Calculated properties

At the DD-PBE0 on HSE06 geometries level, In on Si's site next to interstitial C in diamond cubic Si in Fd-3m (charge 0, spin 1/2, about Cs symmetry, nucleus: Si with 4 Si at 2.33 to 2.36 Å, 3.16 Å from the atom with the most spin, mean of 2 alike) (remark: sensitive to the k-mesh; rough, as it's sensitive to the k-mesh; the isotropic part lacks core polarization) shows a ²⁹Si isotropic hyperfine coupling constant of -29.7 MHz and an anisotropic ²⁹Si hyperfine constant b (A∥ = a + 2b) of -4.79 MHz.